Calculated properties

triclinic GeRu$_{2}$O$_{7}$ [P$\bar{1}$, No. 2] by r2SCAN+rVV10 (remark: the magnetic order is undecided) -> largest atomic magnetic moment 1.00 μB, J$_{s}$ 0.24 T, spin polarization ratio at the Fermi energy (absolute value) 54 %
orthorhombic WNi$_{2}$O$_{6}$ [Pbcn, No. 60] by r2SCAN+U (remark: the magnetic order is undecided) -> largest atomic magnetic moment 1.64 μB, J$_{s}$ 0.50 T, spin polarization ratio at the Fermi energy (absolute value) 100 %, energy of the lowest non-ferromagnetic order relative to the ferromagnetic state 1 meV per magnetic atom